the reaction Mo(NH2)F4* → Mo(NH)F4* + H* on Mo/N-terminated β-Mo2N(001) by optB88-vdW//rev-vdW-DF2 (remark: this method puts whole depositions too far uphill) → reaction energy (each species adsorbed separately) 0.03 eV
reaction Al(C2H5)2(Cp)* → Al(C2H5)(Cp)* + C2H5* on Al/Ni-terminated NiAl(110) by optB88-vdW//rev-vdW-DF2 (remark: this method puts whole depositions too far uphill) → reaction energy (each species adsorbed separately) -0.07 eV
methylated amorphous SiO2 with 2.8 Si-CH3/nm² and 1.4 OH/nm² (model of SiOCH), reaction [C2H3O2]* + RuCp2 → C5H5* + [C2H3O2]Ru(C5H5) (RuCp2 = bis(cyclopentadienyl)ruthenium) at a full inhibitor layer of acetic acid (bound by AcOH + OH* → C2H3O2* + H2O; 0.7 per nm²), lateral cell area: 1.45 nm² by optB88-vdW//r²SCAN+rVV10 (remark: not checked against measurements; one patch of a glass that a learned potential made; the slab may have a lower form) → reaction energy (from the separated reactants to the separated products) 2.56 eV
MoN(CO)* → MoN* + CO* on Mo(110) by rev-vdW-DF2 (remark: this method puts whole depositions too far uphill) → reaction energy (each species adsorbed separately) 0.60 eV
m-HfO2(-111) surface with mixed hydroxylation, 2.3 bridging and 2.3 terminal OH per nm², reaction O-Hf(C5H5)(NMe2)2* + O → O-Hf(C5H5)(NMe2)(NMeCH2)* + OH (hydrogen abstraction by a radical; following O-H* + HfCp(NMe2)3 → O-Hf(C5H5)(NMe2)2* + HNMe2; the grafted Hf is bonded to two O of the surface), 1.31 nm² slab cell by RPBE//r²SCAN+rVV10 (remark: not checked against measurements) → reaction energy (from the separated reactants to the separated products) -1.05 eV
decomposition of surface-bound CH3C(CH3)OH to surface-bound CH3C(CH2)OH and hydrogen adatom on Co(0001) by optB88-vdW//rev-vdW-DF2 (remark: not checked against measurements) → reaction energy (each species adsorbed separately) -0.43 eV
β-Si3N4(0001) with 6.0 OH and 6.0 NH per nm², reaction O-H* + Ru(PhEt)(Et-chd) → O-Ru(Et-chd)(PhEt·H)* (Ru(PhEt)(Et-chd) = (1-ethyl-1,4-cyclohexadiene)(ethylbenzene)ruthenium), 1.50 nm² cell by HSE06-D3(BJ)//r²SCAN+rVV10 (remark: not checked against measurements; the slab has a lower form) → reaction energy (from the separated reactants to the adsorbed products) -0.14 eV
reaction star-C4* → CCC* + C* on Al-terminated γ-TiAl(110), star-C4: three bare carbon atoms around a fourth by r²SCAN+rVV10//rev-vdW-DF2 (remark: not checked against measurements; the slab's lower magnetic state isn't used) → reaction energy (each species adsorbed separately) -0.48 eV
the reaction CH3NCH2* → CH3NCH* + H* on Si-terminated CoSi2(111) by optB88-vdW//rev-vdW-DF2 (remark: not checked against measurements) → reaction energy (each species adsorbed separately) 0.00 eV
the reaction Al(CH3)2F* → Al(CH3)F* + CH3* on W(110) by RPBE//rev-vdW-DF2 (remark: this method puts whole depositions too far uphill; a bond is so stretched that an adsorbate may be little more than its pieces) → reaction energy (each species adsorbed separately) -0.58 eV
a-Al2O3 with an OH site density of 7.2 sites/nm², reaction MoCl5 → MoCl4* + Cl* at a full inhibitor layer of trichloro(propyl)silane (bound by Si(nPr)Cl3 + H* → SiC3H7Cl2* + HCl; 2.7 per nm²), lateral cell area: 1.11 nm² by r²SCAN+rVV10 (remark: not checked against measurements; in the adsorbed product the ligand only bridges to the surface; one patch of a glass that a learned potential made; the slab has a lower form) → reaction energy (from the separated reactants to the adsorbed products) 0.43 eV
the reaction HMe-amd* → Me-amd* + H* on Ni/Si-terminated NiSi(111), HMe-amd: N,N'-dimethylacetamidine, Me-amd: N,N'-dimethylacetamidinate by RPBE//rev-vdW-DF2 (remark: not checked against measurements) → reaction energy (each species adsorbed separately) -0.48 eV
decomposition of surface-bound CH2CHCH2O to surface-bound CH2CHCHO and hydrogen adatom on Rh(111) by optB88-vdW//rev-vdW-DF2 (remark: not checked against measurements) → reaction energy (each species adsorbed separately) -0.60 eV
decomposition of surface-bound CH3NC to surface-bound CH2NC and hydrogen adatom on Ru(0001) by optB88-vdW//rev-vdW-DF2 (remark: not checked against measurements) → reaction energy (each species adsorbed separately) 0.06 eV
Si(001)-(2×1):H surface, apart from the reacting sites, reaction SiH3* + H* → SiH2* + H2(g) (elimination from an adsorbed fragment; the group's H leaves with the other site's H, and its Si atom bonds to that site) at neighbouring atoms of two dimers in one row (Ge-SiH3 and Ge-H), 2.36 nm² slab cell by RPBE//r²SCAN+rVV10 (remark: not checked against measurements) → reaction energy (to the separated products) 0.85 eV, reaction energy (to the adsorbed products, before desorption) 0.87 eV, desorption energy of the gaseous product -0.03 eV
H-passivated Si(100)-2×1 with each dimer atom bonded to one H, reaction PH2(tBu) → PH2* + tBu* (opening one of the surface's Si-Si bonds; PH2(tBu) = (tert-butyl)phosphine), lateral cell area: 1.18 nm² by HSE06-D3(BJ)//r²SCAN+rVV10 (remark: not checked against measurements) → reaction energy (from the separated reactants to the adsorbed products, with the surface annealed) -0.38 eV
N2 dissociation (N2* → 2 N*) on Ir(111) with 7.8 preadsorbed NH per nm², simulation cell of 1.03 nm² in the surface plane by r²SCAN+rVV10//rev-vdW-DF2 (remark: not checked against measurements; the layer rearranges into a higher form than its reference, and a lower one may exist) → reaction energy (each species adsorbed separately) 1.58 eV
surface decomposition of SiBr2* to SiBr* + Br* on the Si termination of Mo3Si(110) by RPBE//rev-vdW-DF2 (remark: not checked against measurements) → reaction energy (each species adsorbed separately) -0.13 eV
amorphous sp²-bonded BN, reaction B-N + H2 → B-H + H-N of one molecule with one B-N bond, at one 1.46 Å bond picked as typical, with the attacked B bonded to 3 N, and the leaving N to 3 B at angles of 119° and 129° to the bond by r²SCAN+rVV10 (remark: this method missed its lab check on reaction energies; the glass is a bond-switching model; the attacked bond doesn't fully break) → reaction energy (from the free gas and the empty glass, negative if favourable) 0.78 eV
otherwise H-covered Si(001)-2×1, with one Sb atom in the nearest like top site that isn't bonded to the site, reaction Cl* + H* → HCl(g) (recombinative desorption) at neighbouring atoms of two dimers in one row (Si-Cl and Si-H), no H on Sb, 2.36 nm² cell by HSE06-D3(BJ)//r²SCAN+rVV10 (remark: not checked against measurements) → reaction energy (to the separated products) 3.16 eV, reaction energy (to the adsorbed products, before desorption) 2.93 eV, desorption energy of the gaseous product 0.23 eV
OH-covered Cu2O(100) (5.6 bridging OH per nm²), a model for native Cu oxide, reaction O-[C4H12NSi]* + Hf(NMe2)4 → O-Hf(NMe2)3* + [C4H12NSi]NMe2 (Hf(NMe2)4 = tetrakis(dimethylamido)hafnium) at a full inhibitor layer of bis(dimethylamino)dimethylsilane (bound by SiMe2(NMe2)2 + H* → SiC4H12N* + C2H7N; 1.4 per nm²), lateral cell area: 1.43 nm² by HSE06-D3(BJ)//r²SCAN+rVV10 (remark: not checked against measurements; other bonds change too) → reaction energy (from the separated reactants to the adsorbed products) -0.05 eV, reaction energy (from the separated reactants to the separated products) -0.57 eV
AlN(0001) with co-adsorbed H on surrounding sites, reaction GaCH3(g) + NH2* → NH(GaH(CH3))* (insertion in a surface bond) at a surface Al atom, H-covered to 0.75 monolayer, next to an H-covered Al, 1.00 nm² periodic surface cell by rev-vdW-DF2//r²SCAN+rVV10 (remark: not checked against measurements; the surface rearranged as it relaxed) → reaction energy (from the separated reactants to the product) -1.83 eV
reaction Ti(N(CH3)2)(NH3)(Cp)* → Ti(NH3)(Cp)* + N(CH3)2* on N/Ti-terminated TiN(100) by optB88-vdW//rev-vdW-DF2 (remark: this method puts whole depositions too far uphill) → reaction energy (each species adsorbed separately) 0.93 eV
B–O bond cleavage in adsorbed BO, leaving B* and O*, on tetragonal MoSi2(112) with Si termination by optB88-vdW//rev-vdW-DF2 (remark: not checked against measurements; the surface itself rearranges; an adsorbed atom has sunk below the surface) → reaction energy (each species adsorbed separately) 0.12 eV
hydroxylated m-ZrO2(-111) slab carrying 4.5 bridging OH per nm², reaction C5H13O2Si* + H* → C3H8 + C2H6O2Si* at a full inhibitor layer of trimethoxy(propyl)silane (bound by Si(nPr)(OMe)3 + H* → SiC5H13O2* + CH4O; 2.3 per nm²), lateral cell area: 1.33 nm² by HSE06-D3(BJ)//r²SCAN+rVV10 (remark: r2SCAN+rVV10 missed its lab check on layers' densities and losses; other bonds change too) → reaction energy (to the separated products) 0.68 eV
SiH4_ads + Cl_ads → SiH3_ads + HCl_ads over PtSi(011) with Si termination (cell axes b < a < c) by rev-vdW-DF2 (remark: not checked against measurements) → reaction energy (each species adsorbed separately) 0.62 eV
the reaction RuCl2(CO)3* → RuCl(CO)3* + Cl* on Ru/Si-terminated CsCl-type RuSi(110) by rev-vdW-DF2 (remark: this method puts whole depositions too far uphill) → reaction energy (each species adsorbed separately) -0.16 eV
reaction Al(Me-amd)(CH3)2* → Al(Me-amd)(CH3)* + CH3* on Al-terminated RuAl(100), Me-amd: N,N'-dimethylacetamidinate by rev-vdW-DF2 (remark: this method puts whole depositions too far uphill) → reaction energy (each species adsorbed separately) 0.14 eV
OH-terminated a-WO3 (4.1 OH/nm²) as a model for tungsten native oxide, reaction O-H* + Ru(dmbd)(CO)3 → O-Ru(CO)3(dmbd·H)* (Ru(dmbd)(CO)3 = tricarbonyl(2,3-dimethylbutadiene)ruthenium), lateral cell area: 1.46 nm² by rev-vdW-DF2//r²SCAN+rVV10 (remark: not checked against measurements; one patch of a glass that a learned potential made) → reaction energy (from the separated reactants to the adsorbed products) -0.70 eV
the reaction Ta(NH)Br5* → Ta(NH)Br4* + Br* on N-terminated ε-TaN(10-11) by rev-vdW-DF2 (remark: this method puts whole depositions too far uphill) → reaction energy (each species adsorbed separately) -2.84 eV
*SiH3Cl → *SiH2Cl + *H on t-WSi2(112) (tetragonal phase, Si-terminated) by RPBE//rev-vdW-DF2 (remark: not checked against measurements) → reaction energy (each species adsorbed separately) -1.19 eV
the reaction HfCl* → Hf* + Cl* on Si-terminated HfSi(210) (axes b < c < a) by RPBE//rev-vdW-DF2 (remark: this method puts whole depositions too far uphill) → reaction energy (each species adsorbed separately) 0.93 eV